Calculated properties

bare iridium (111) substrate, band of the antisymmetric C-H stretch of CH3 bonded to Al (2 modes per cell) at the reacting site before the step Cl* + AlMe2* → AlMe2Cl (earlier: AlMe2Cl monomer dissociates at its bond to Cl), 1.0 nm² cell by rev-vdW-DF2 (remark: not checked against measurements) => IR intensity per cell from the dynamic dipole normal to the surface 0.3 km/mol
NH2/NH-terminated amorphous Si3N4 (4.3 NH2/nm², 4.3 NH/nm²), band of the antisymmetric N-H stretch of NH2 bonded to Si (the lower in wavenumber of 2 such; one mode per cell) at the reacting site before the step N-H* + Hf(NMe2)4 → N-Hf(NMe2)3* + HNMe2, 1.2 nm² cell by r2SCAN+rVV10 (remark: not checked against measurements; one small patch, and a learned potential made the glass) => IR intensity per cell from the dynamic dipole normal to the surface 2.5 km/mol
hydroxylated α-cristobalite SiO2(101) (single silanols, 4.9 OH/nm²), band of the bend of OH bonded to Hf and Si (one mode per cell) at the reacting site after the step O-HfCl3* + O → O-HfOCl2* + Cl (earlier: HfCl4 binds at O-H and loses Cl as HCl), 1.6 nm² cell by r2SCAN+rVV10 (remark: not checked against measurements; the product may have lower forms) => IR intensity per cell from the dynamic dipole normal to the surface 240 km/mol
amorphous InGaZnO4 surface model (OH coverage = 6.9 nm⁻²), band of the bend of OH bonded to Mo (mixed with the torsion of OH bonded to Mo; one mode per cell) at the reacting site after the step O-MoO2Cl* + H2O → O-MoO2(OH)* + HCl (earlier: MoO2Cl2 binds at O-H and loses Cl as HCl), 1.2 nm² cell by rev-vdW-DF2 (remark: not checked against measurements; one small patch, and a learned potential made the glass; the product may have lower forms) => IR intensity per cell from the dynamic dipole normal to the surface 15 km/mol
hydroxylated α-Al2O3(0001), with 15.3 bridging OH per nm², band of the symmetric C-H stretch of CH2 bonded to two C (one mode per cell) at the reacting site after the step O-H* + Ru(EtCp)2 → O-Ru(EtCp)* + EtCpH, 1.4 nm² cell by rev-vdW-DF2 (remark: not checked against measurements; the product may have lower forms) => IR intensity per cell from the dynamic dipole normal to the surface 2.3 km/mol
Si(001)-(2×1):H surface, band of the scissor of BH2 bonded to two Ge (one mode per cell) at the reacting site after the step BH3(g) + H* → BH2* + H2(g) (at a surface Ge atom next to Ge), 2.4 nm² cell by rev-vdW-DF2 (remark: not checked against measurements; the product may have lower forms) => IR intensity per cell from the dynamic dipole normal to the surface 10 km/mol
bare ruthenium (0001) substrate, band of the antisymmetric deformation of CH3 bonded to three Ru (2 modes per cell) at the reacting site before the step Me* → CH2* + H* (earlier: Me is adsorbed alone), 1.0 nm² cell by DFT-PBEsol (remark: not checked against measurements) => IR intensity per cell from the dynamic dipole normal to the surface 0.0 km/mol
bare rhodium (111) substrate, band of the up-and-down vibration of H bonded to three Rh (mixed with the in-plane vibration of H bonded to three Rh; 3 modes per cell) at the reacting site before the step SiH3* → SiH2* + H* (earlier: SiH4 dissociates at its bond to H), 1.0 nm² cell by r2SCAN+rVV10 (remark: not checked against measurements; two H had left the Si atom beforehand, which the equation doesn't show) => IR intensity per cell from the dynamic dipole normal to the surface 0.0 km/mol